Computed values

1. Ti₃Nd₄O₁₂ (R-3, no. 148): r2SCAN calculated density 6.69 g/cm^3, formation energy ΔEcp relative to the most competing phases 15 meV per atom